Computed values

Compound	Space group	Functional	Remark	Minimum optical phonon frequency ω_min at the Γ point (imaginary modes negative) [1/cm]
PbCr2O5	P2_1/m	DFT (r2SCAN)	not the ground state	35.52